First-principles data

Mn2Co3Ga (R-3m, #166) | r2SCAN | G: 79 GPa | E-modulus: 200 GPa
BaPt3O4 (Pm-3n, #223) | r2SCAN | G: 75 GPa | E-modulus: 198 GPa